MgRh₂In (110) (space group Fm3̄m) (4.4 Å thick film) was studied in r2SCAN, where its surface formation energy equals 1.63 J m⁻².